Computed values

Crystal; Symmetry; System; Theory; Remark; Valence band maximum below the vacuum level [eV]; experimental value
CuLuO3(100) surface; Pnma; 6.1 Å slab; DFT-PBEsol; -; 6.10; -
InS2SiTe; -; 2D form; HSEsol; -; 6.40; -
AsBr6KLi2(10-10) surface; R-3; 7.7 Å slab; DFT-PBEsol; -; 6.38; -
S3SnSr2(001) surface; C2/c; 4.0 Å slab; DFT-PBEsol; -; 3.77; -
Sn2HfSiO6; R3; sheet, 2 layers; r²SCAN+rVV10; doubtful; 5.09; -
AsRhTi(110) surface; F-43m; 10.3 Å slab; N12-SX; -; 4.19; -
brookite titanium(IV) oxide(010) surface; -; 13.8 Å slab; BLYP; -; 7.45; TiO2 (phase not stated): ionisation energy = 7.3 eV
Cd2Cs2SnTe4(010) surface; C2/m; 9.3 Å slab; MS-PBEl; -; 3.91; -